First-principles data

SrYSi in P4/nmm
functional: AM05
energy of formation: -0.42 eV/atom

Ti4C2SiSn in P-6m2
functional: DFT-PBEsol
energy of formation: -0.85 eV/atom

PdAgAl2 in P4/mmm
functional: DFT-HSE06
remark: doubtful: it includes the strain energy of another functional's geometry
energy of formation: -0.54 eV/atom

Rb2Na4Ag2S3O in Pm
functional: r2SCAN+D3(BJ)
remark: doubtful: it includes the strain energy of another functional's geometry
energy of formation: -1.03 eV/atom

CuAg in Fd-3m
functional: DFT (LDA)
energy of formation: 0.15 eV/atom

BaGaSiF in P4/nmm
functional: PET-MAD-S 1.6 (machine-learned potential)
energy of formation: -1.78 eV/atom

LaOs2Al2B in P4/mmm
functional: RPA@r2SCAN
energy of formation: -0.53 eV/atom

Au3TaSSe3 in R3m
functional: PET-MAD-S 1.6+D3(BJ) (machine-learned potential)
energy of formation: -0.35 eV/atom

InSbSTe2 in C2/m
functional: r2SCAN+D4
energy of formation: -0.39 eV/atom

TiMoRu2 in Cmcm
functional: DFT-HSE06
energy of formation: -0.40 eV/atom

InAlPBi in Pmc2_1
functional: DFT-r2SCAN
energy of formation: -0.20 eV/atom

Cd5MgS4Te2 in P3m1
functional: DFT-r2SCAN
energy of formation: -0.83 eV/atom

InAu2AsS4 in P1
functional: DFT-PBEsol
energy of formation: -0.15 eV/atom

Ir2B3 in P6_3/mmc
functional: DFT-HSE06
remark: doubtful: it includes the strain energy of another functional's geometry
energy of formation: -0.18 eV/atom

CaAlLaAg in P4mm
functional: DFT-HSE06
energy of formation: -0.30 eV/atom

Ti3Co in Immm
functional: DFT-r2SCAN
energy of formation: -0.14 eV/atom